Computed values

At the DFT (PBEsol) level, cesium silver indium chloride double perovskite (at the lattice parameters of Cs₂AgBiCl₆) shows a minimum optical phonon frequency ω_min at the Γ point (imaginary modes negative) of 35.94 1/cm and an optical anisotropy Δn (ne − no) of 0.000.
At the PET-OMAD-S (machine-learned potential) level, TaNbMoP3 [R3] shows a compression modulus of 195 GPa.
At the DFT-LDA level, tetragonal Co₃TlAl₂ [P4/mmm] shows a compression modulus of 183 GPa.
At the DFT (PBEsol) level, RbBa2TlI6 [R3] (remark: doubtful) shows a reciprocal of the direction-averaged inverse hole effective mass of 4.173 m_e.
According to DFT (PBEsol), tetragonal AgGa₃As₂Te₂ [P4̄m2] has an E_form of -0.24 eV/atom.
At the r²SCAN+rVV10 level, Co4Ti3Mn [Im-3m] shows a mean density of states in a window of roughly ±0.2 eV centred on EF of 0.584 states/eV per atom, a spin polarisation in the vicinity of the Fermi level of 75.81 % and a largest single-site spin moment (m_max) of 3.466 Bohr magnetons.
According to r2SCAN meta-GGA, ilmenite-type cadmium metastannate (uniaxial [112̄0] strain of -1.5%) has a strain energy per atom of 1.609 meV per atom and a uniaxial stress (tension positive) of -2.605 GPa.
According to PET-OMat-S (machine-learned potential), tetragonal Hg₂SnGeP₄ [I4̄] has a compression modulus of 59 GPa.